Computed values

BaPb<sub>2</sub>Zr<sub>3</sub>O<sub>9</sub> (C2) was studied in HSE06+BSE, where its refractive index at 589 nm including excitonic effects equals 2.453.

ordered YAl<sub>0.25</sub>Ga<sub>0.75</sub>O<sub>3</sub> (P-1) was studied in HSE06+BSE, where its refractive index at 589 nm including excitonic effects equals 2.087.

Within HSE06+BSE, Ga2SiGeO6 (P31m) is found to have a refractive index at 589 nm including excitonic effects of 1.931.

CaAlGeO<sub>4</sub>F (C2/c) was studied in HSE06+BSE, where its refractive index at 589 nm including excitonic effects equals 1.803.

In the lab, BaO (Fm-3m) shows a refractive index of 1.98 (at 589 nm, made by fusion). Within G0W0+BSE, BaO (P4<sub>2</sub>/mnm) is found to have a refractive index at 589 nm including excitonic effects of 1.948.

thortveitite-type In<sub>2</sub>Si<sub>2</sub>O<sub>7</sub> was studied in HSE06+BSE, where its refractive index at 589 nm including excitonic effects equals 1.897.

Within G0W0+BSE, Sn<sub>2</sub>GeBr<sub>6</sub> (P-31m) is found to have a refractive index at 589 nm including excitonic effects of 2.500.

Experiment gives Y2Ge2O7 (P41212) a refractive index of 1.84. Within HSE06+BSE, Y<sub>2</sub>Ge<sub>2</sub>O<sub>7</sub> (C2/m) is found to have a refractive index at 589 nm including excitonic effects of 1.917.

Within HSE06+BSE, Ga<sub>2</sub>Ge<sub>2</sub>O<sub>7</sub> (C2/c) is found to have a refractive index at 589 nm including excitonic effects of 1.885.

Within G0W0+BSE, ZnCN<sub>2</sub> (R-3m) is found to have a refractive index at 589 nm including excitonic effects of 2.095.